Computed values

HSE06 gives B at the Al position neighboring S at the N position (BAl–SN) in AlN (charge 0, spin 1/2, about Cs symmetry, nucleus: Al with 4 N at 1.90 to 1.97 Å, 3.24 Å from the atom with the most spin) (remark: this charge is never the stable one; the isotropic part lacks core polarization) a ²⁷Al Fermi contact coupling A_iso of 93.8 MHz and a b(²⁷Al) = (A∥ − A_iso)/2 of 3.28 MHz. DD-PBE0 on HSE06 geometries predicts that an O-site vacancy neighboring an interstitial H atom (V_O–H_i) in theta-Al2O3 (C2/m) (charge 0, spin 1/2, on the O site with 3 Al at a mean 1.79 Å, about Cs symmetry, nucleus: Al with 3 O at 1.76 to 1.80 Å and 1 H at 1.93 Å, with the most spin, mean of 2 alike) (remark: this charge is never the stable one; the isotropic part lacks core polarization) has a ²⁷Al Fermi contact coupling A_iso of 427 MHz and a b(²⁷Al) = (A∥ − A_iso)/2 of 26.4 MHz.